DFT results

crystal & symmetry & case & method & remark & DOS near E_F (about ±0.4 eV) [states/eV per atom] \\
\hline
ordered Ta0.5Nb0.5C & P-1 & neutral Vac_C (site 5 of 5), periodic cell with 32 atoms & r2SCAN+SOC & - & 0.340 \\
Ir3Ru & C2/m & neutral Vac_Ru, periodic cell with 32 atoms & r2SCAN & - & 0.895 \\
Al3Cu2Ag3 & P3m1 & - & LDA & - & 0.310 \\
NiCuAl3 & R3m & neutral Al vacancy (next to 6 Al, 3 Cu and 3 Ni), 35-atom cell & PBEsol & - & 0.399 \\
BaMg4In8 & C2/m & - & r2SCAN & - & 0.373 \\
Sc3SnN2 & P63/mmc & - & HSE06 & - & 0.197 \\
In3Au3Sr & Pmmn & neutral Vac_Au (7-fold site), periodic cell with 28 atoms & r2SCAN & doubtful & 0.388 \\
Nb2TaGe6 & C222 & Zr_Ta, substitution level 1/4 & HSE06 & - & 0.274 \\